Crystal & Symmetry & System & Theory & Remark & N(E) within ~0.2 eV of EF [states/eV per atom] \\
\hline
HfMoN2(11-20) slab & P-6m2, no. 187 & film thickness 7.4 Å & GGA-PBE & - & 0.669 \\
Ta2NbSi6 & - & film, in (001) orientation,, thickness ≈ 13 Å, indexed as {0001} in the underlying hexagonal cell, Mo substituted for the outermost Ta & WC & - & 0.478 \\
Ti2Te2P & R-3m, no. 166 & - & rev-vdW-DF2 & - & 0.465 \\
InGaBi2(0 0 1) slab & P-4m2, no. 115 & film thickness 19.1 Å & PBE+D3(BJ) & doubtful & 0.274 \\